crystal & symmetry & system & functional & remark & result \\
\hline
Ba4Au3 & C2/m & - & HISS & - & average volume per atom 43.8 Å³ per atom \\
(100) ordered Hf0.8Ti0.2N surface & I4/m & 7.0 Å thick film & DFT (PBEsol) & - & electron work function 2.56 eV \\
CoFe3Nb2 & R-3m & point defect Pt_Co, 1-in-4 replacement & HSE06 hybrid DFT & - & energy of substitution -1.21 eV \\
SrLaIr2Ga2 & P-3m1 & - & HSE06 hybrid DFT & - & near-Fermi-level density of states (DOS, window half-width ≈ 0.2 eV) 0.542 states/eV per atom \\
HfPd2In & P4/mmm & Ag substituting for In, under +1.6% of biaxial strain in the (001) plane (on the ordered crystal's own axes), 25% Ag & r2SCAN meta-GGA & - & near-Fermi-level density of states (DOS, window half-width ≈ 0.4 eV) 0.526 states/eV per atom \\
ZrY3As4 & Cmmm & point defect Sb_As (next to 4 Y and 2 Zr), 1-in-16 replacement & r2SCAN meta-GGA & - & near-Fermi-level density of states (DOS, window half-width ≈ 0.4 eV) 0.253 states/eV per atom \\
Zr2CN & P3m1 & point defect V_C (q = 0) (site 3 of 3), 36-atom cell, chemical potentials of the pure elements & MS-B86bl & doubtful: it includes the strain energy of another functional's geometry & formation energy 1.30 eV \\
GaMn2 & I4/mmm & - & vdW-DF-cx & - & near-Fermi-level density of states (DOS, window half-width ≈ 0.4 eV) 0.956 states/eV per atom \\